Simulation summary

optB88-vdW gives ordered Sn₀.₅Ge₀.₅O₂ [No. 109] an energy of mixing from GeO2 and SnO2 in the P42/mnm structure of 44.82 meV/atom.